Crystal	Space group	Case	Theory	Remark	Result
an extra Co atom in amorphous Hf2Si2O5N2	-	Fermi level at mid-gap	DFT-r2SCAN	not checked against measurements; a learned potential made the glass	stable charge state q 2 e
silicon	Fd-3m, no. 227	C interstitial at the vacancy-type Frank partial, Burgers vector 1/3⟨111⟩, line along ⟨110⟩, fault plane (111), core structure: 5/7 ring, with every atom fourfold, one defect per 15.4 Å of line	HSE06 on r²SCAN geometries	not checked against measurements	ground-state charge of the core-segregated defect with E_F at the middle of the band gap 0.00 e; most stable charge state in the bulk with the Fermi level at mid-gap 0.00 e; ε(+1/0) − E_VBM in the bulk 0.32 eV; ε(0/-1) − E_VBM in the bulk 1.02 eV
germanium	Fd-3m, no. 227	Cr_Ge at a Lomer edge dislocation, Burgers vector 1/2⟨110⟩, line along ⟨110⟩, glide plane (001), core structure: 5/7 ring, one defect per 16.1 Å of line	HSE06 on r²SCAN geometries	not checked against measurements; an electronic state is unsure; the crystal between the cell's cores is strongly sheared	most stable charge state at the dislocation core with the Fermi level 12% of the way up the gap -2 e; equilibrium charge state q in the bulk for E_F = E_VBM + 12% of E_g 0.00 e; ε(0/-1) − E_VBM in the bulk 0.36 eV; ε(-1/-2) − E_VBM in the bulk 0.74 eV
La_i in amorphous La2Si2O7	-	Fermi level at mid-gap	PBEsol on r²SCAN geometries	not checked against measurements; a learned potential made the glass	stable charge state q 3 e
silicon carbide	P6_3mc, no. 186	Si-site N at the Si-core Frank partial dislocation of vacancy character, 4H polytype, Burgers vector 1/4[0001], line along ⟨11-20⟩, fault plane (0001), lowest core structure found, one defect per 12.3 Å of line	HSE06 on r²SCAN geometries	not checked against measurements	ground-state charge of the core-segregated defect with E_F at the middle of the band gap 1 e; most stable charge state in the bulk with the Fermi level at mid-gap 1 e; (+1/0) transition level above the bulk valence band maximum for the defect at the dislocation core 1.62 eV; ε(+1/0) − E_VBM in the bulk 1.84 eV; ε(0/-1) − E_VBM in the bulk 2.13 eV
Ru_i in amorphous ZrSiO4	-	Fermi level at mid-gap	PBEsol on r²SCAN geometries	not checked against measurements; a learned potential made the glass	stable charge state q 1 e
Ag_i in amorphous Ga2O3	-	Fermi level at mid-gap	HSE06 on r²SCAN geometries	not checked against measurements; a learned potential made the glass	stable charge state q 1 e
Zr_i in amorphous HfO2	-	Fermi level at mid-gap	DFT-r2SCAN	not checked against measurements; a learned potential made the glass	stable charge state q 4 e
an extra Ag atom in borosilicate glass with four B to 15 Si	-	Fermi level at mid-gap	r²SCAN+rVV10 on r²SCAN geometries	not checked against measurements; the glass is a bond-switching model	stable charge state q 1 e
Mo_i in amorphous SrTiO3	-	Fermi level at mid-gap	DFT-r2SCAN	not checked against measurements; a learned potential made the glass	stable charge state q 4 e
Y_i in amorphous Si2N2O	-	Fermi level at mid-gap	r²SCAN+rVV10 on r²SCAN geometries	not checked against measurements; a learned potential made the glass; the guest binds to a flaw of the glass in some cells	stable charge state q 1 e
Ir_i in amorphous Y2Si2O7	-	Fermi level at mid-gap	r²SCAN+rVV10 on r²SCAN geometries	not checked against measurements; a learned potential made the glass	stable charge state q 1 e
Co_i in amorphous LaAlO3	-	Fermi level at mid-gap	HSE06 on r²SCAN geometries	not checked against measurements; a learned potential made the glass	stable charge state q 2 e
aluminum nitride	P6_3mc, no. 186	interstitial O at the threading screw (c-type) dislocation, Burgers vector [0001], line along [0001], lowest core structure found, one defect per 10.0 Å of line	HSE06 on r²SCAN geometries	not checked against measurements	ground-state charge of the core-segregated defect with E_F at the middle of the band gap 0.00 e; most stable charge state in the bulk with the Fermi level at mid-gap 0.00 e; (+2/0) transition level above the bulk valence band maximum for the defect at the dislocation core 2.05 eV; (0/-2) transition level above the bulk valence band maximum for the defect at the dislocation core 3.53 eV; ε(+3/+2) − E_VBM in the bulk 0.32 eV; ε(+2/0) − E_VBM in the bulk 1.78 eV
Mo_i in amorphous TeO2	-	Fermi level at mid-gap	PBEsol on r²SCAN geometries	not checked against measurements; a learned potential made the glass; no lower charge was tried	stable charge state q 0.00 e
additional Y atom in porous low-k organosilicate (SiCOH) containing two CH3 groups for every three Si	-	Fermi level at mid-gap	DD-PBE0 on r²SCAN geometries	not checked against measurements; the glass is a bond-switching model; a higher charge may be more stable	stable charge state q 1 e
GaSb	F-43m	Si on Ga's site at the Ga core of the 30° Shockley partial, Burgers vector 1/6⟨112⟩, line along ⟨110⟩, glide plane (111), core structure: glide set, with its core atoms paired along the line, one defect per 17.3 Å of line	HSE06 on r²SCAN geometries	not checked against measurements; an electronic state is unsure	ground-state charge of the core-segregated defect with E_F at the middle of the band gap 1 e; most stable charge state in the bulk with the Fermi level at mid-gap 1 e
Ag_i in amorphous Si4O5N2	-	Fermi level at mid-gap	PBEsol on r²SCAN geometries	not checked against measurements; a learned potential made the glass	stable charge state q 1 e
interstitial Ir atom in a-SiOₓ (x = 1.5)	-	Fermi level at mid-gap	PBEsol on r²SCAN geometries	not checked against measurements; the glass is a bond-switching model; no lower charge was tried	stable charge state q -1 e
single added Ir atom in borophosphosilicate glass of composition B:P:Si = 3:2:14	-	Fermi level at mid-gap	PBEsol on r²SCAN geometries	not checked against measurements; the glass is a bond-switching model	stable charge state q 0.00 e
Pd interstitial in hydrogenated amorphous silicon nitride (a-SiN:H, 20 at.% H)	-	Fermi level at mid-gap	DFT-r2SCAN	not checked against measurements; the glass is a bond-switching model; the guest binds to a flaw of the glass in some cells	stable charge state q 0.00 e
Ge interstitial in hydrogenated amorphous silicon (a-Si:H, 10 at.% H)	-	Fermi level at mid-gap	HSE06 on r²SCAN geometries	not checked against measurements; a learned potential made the glass; no lower charge was tried	stable charge state q 0.00 e
Ru_i in amorphous Y2O3	-	Fermi level at mid-gap	HSE06 on r²SCAN geometries	not checked against measurements; a learned potential made the glass	stable charge state q 2 e
GaN	P63mc	interstitial Ni at the perfect basal screw dislocation, Burgers vector 1/3⟨11-20⟩, line along ⟨11-20⟩, core structure: shuffle set, in the middle of a six-membered ring, one defect per 12.7 Å of line	HSE06 on r²SCAN geometries	not checked against measurements	ground-state charge of the core-segregated defect with E_F at the middle of the band gap 1 e; most stable charge state in the bulk with the Fermi level at mid-gap 1 e; (+2/+1) transition level above the bulk valence band maximum for the defect at the dislocation core 0.95 eV; (+1/0) transition level above the bulk valence band maximum for the defect at the dislocation core 2.03 eV; ε(+2/+1) − E_VBM in the bulk 1.29 eV; ε(+1/0) − E_VBM in the bulk 2.36 eV